Calculated properties

Task: estimate the r2SCAN result for the orthorhombic Tb2Ni2In (001) surface [Cmmm, orthorhombic] (terminated by 2 Tb over Ni2In and, on the other side, terminated by Ni2In over 2 Tb).
Answer: avg. surface energy γs 1.51 J/m2 and tensile surface stress averaged over both faces and all in-plane directions 1.1 N/m

Task: estimate the r2SCAN+rVV10 result for the tetragonal In2TeS2 (001) surface [I4_1md, tetragonal] (terminated by half a plane of In over Te and, on the other side, terminated by half a plane of In over 2 S).
Answer: avg. surface energy γs 0.75 J/m2 and tensile surface stress averaged over both faces and all in-plane directions -0.1 N/m

Task: estimate the r2SCAN result for the hexagonal ScNi5 (10-11) surface [P6/mmm, hexagonal] (terminated by half a plane of Ni over Ni and Ni and, on the other side, terminated by half a plane of Ni over ScNi2).
Answer: avg. surface energy γs 2.24 J/m2 and tensile surface stress averaged over both faces and all in-plane directions 1.5 N/m

Q: What does r2SCAN give for the hexagonal Zr4SiC3 (0001) surface [P6_3/mmc, hexagonal] (terminated by Zr over C and, on the other side, terminated by Si over Zr)?
A: The avg. surface energy γs is 2.24 J/m2 and the tensile surface stress averaged over both faces and all in-plane directions is -0.6 N/m.